We ran HSE06 on Na₂MnSnS₄ (I4̄, No. 82) (in the unit cell of Na₂MnSnSe₄) (remark: doubtful: it relaxed to a cell whose proportions differ from the given one's by over 8%) and found that its computed E_gap is 2.88 eV. Measurements on unstrained NaSn0.5Mn0.5S2 (alloy, trigonal, R-3m) find a band gap of 0.7 eV. We ran r2SCAN on cubic PbTiO3 (Pm-3m) (remark: doubtful) and found that its lowest zone-centre optic mode frequency (negative when imaginary) is -169.7 cm^-1. When KRb₃Sr₄Bi₄ (I4mm, No. 107) is calculated with MN15, the computed E_gap is 1.86 eV. When chalcopyrite CuAlS₂ is calculated with TM, the computed E_gap is 1.95 eV. As measured, CuAlS2 (I-42d) has a band gap of 3.6 eV (chalcopyrite).